DFT results

Formula	Space group	Theory	Remark	Density of states N(E) averaged over approximately EF ± 0.2 eV [states/eV per atom]
Rb-Al-Pb-Sn compound Rb2Al2PbSn	P4mm	HSE06	doubtful	0.103